transition-state theory on r2SCAN+rVV10 (no better than guessing on published processes) run on clean Ru(0001) vs. methylated amorphous SiO2 as a proxy for SiOCH, with Si-CH3 and OH densities of 2.8 and 1.4 nm⁻², initial uptake of (2,4-dimethylpentadienyl)(ethylcyclopentadienyl)ruthenium after the inhibitor butanal (100 Pa; a full layer wherever it stays), precursor at 10 Pa (remark: this method missed its lab check on sticking probabilities; first steps on ideal surfaces, not a film's selectivity; one patch of a glass that a learned potential made; the slab may have a lower form; this approach missed its lab check on selectivity; uptake on Ru(0001) may be too high; uptake on SiOCH may be too low) finished: log10 of the uptake rate on Ru(0001) over that on SiOCH (250 °C) = 1.2, log10 of the uptake rate on Ru(0001) over that on SiOCH (350 °C) = 0.5